crystal  symmetry  case  method  r2SCAN0 band gap with 6% exact exchange [eV]
RuTeSe  P2₁3  share: 6  r2SCAN0 with 6% exact exchange  0.90